{"formula": "Fe₂N₂H₆O₃", "sg": "#155", "xc": "r2SCAN meta-GGA", "mass density [g/cm³]": 2.55, "signed distance to the hull of all other phases (positive above) [meV atom⁻¹]": 20, "cohesive energy [eV per atom]": 4.03}